Computed values

orthorhombic SrAuCuSi2 (F222); vdW-DF-cx; density of states within about 0.4 eV of the Fermi level: 0.324 states/eV per atom